Computed values

monoclinic hafnium dioxide, Re substituting for Hf (ReHf), μ_tot(q = 0) = 3 μB, μ_tot(q = -1) = 2 μB / DFT-r2SCAN (remark: the host also self-traps holes; such values missed their lab check) / 0 K emission peak width (FWHM) for capture of a VBM hole by the -1 charge state: 0.50 eV